Calculated properties

formula, symmetry, case, functional, remark, result
orthorhombic PtNiGe2, Pmc2_1, -, DFT-r2SCAN, -, density of states within about 0.2 eV of the Fermi level 0.285 states/eV per atom
Heusler Co2FeSi, -, -, DFT-r2SCAN, doubtful, density of states within about 0.2 eV of the Fermi level 0.178 states/eV per atom; spin polarisation near the Fermi level 59.91 %
monoclinic PdPtGeSi, Pm, +1% biaxial strain in the (001) plane, DFT-PBEsol, -, "density of states within about 0.2 eV of the Fermi level 0.239 states/eV per atom; energy relative to the unstrained cell 2.132 meV/atom; mean in-plane stress, positive in tension 2.270 GPa"
orthorhombic Cu2PbP2Cl2, Fmm2, -, PBE+D3(BJ), -, density of states within about 0.2 eV of the Fermi level 0.431 states/eV per atom
trigonal MnFe2Pt, P3m1, -, WC, -, density of states within about 0.2 eV of the Fermi level 1.258 states/eV per atom; mean Fermi velocity 2.648 10⁵ m/s; spin polarisation near the Fermi level -16.69 %; largest spin moment on one atom 2.643 μB
tetragonal GeBiInTe4, I-4m2, -, revTPSS, -, density of states within about 0.2 eV of the Fermi level 0.327 states/eV per atom
rhombohedral CdMnO2, R-3m, +1.2% biaxial strain in the (0001) plane, AM05, doubtful, density of states within about 0.2 eV of the Fermi level 0.155 states/eV per atom; spin polarisation near the Fermi level 85.10 %
bcc La, -, at 2 GPa, DFT (LDA), -, density of states within about 0.2 eV of the Fermi level 2.672 states/eV per atom; mean Fermi velocity 3.412 10⁵ m/s